Calculated properties

According to DFT (PBE), C49 Si2Ti(001) (Cmcm) (7.2-Å-thick slab) has a surface energy σ of 1.62 J/m².
At the DFT (PBEsol) level, the (10-10) surface of L11 NiCu (R-3m) (4.3 Å film) shows a surface energy σ of 2.33 J/m².
At the DFT-LDA level, GeRh(11-20) (P6_3mc) (3.7-Å-thick slab) (remark: doubtful: it includes the strain energy of another functional's geometry) shows a surface energy σ of 0.50 J/m².
According to DFT (PBEsol), the (100) surface of TiCrSi2 (Imm2) (7.4 Å film) (remark: doubtful) has a surface energy σ of 2.22 J/m².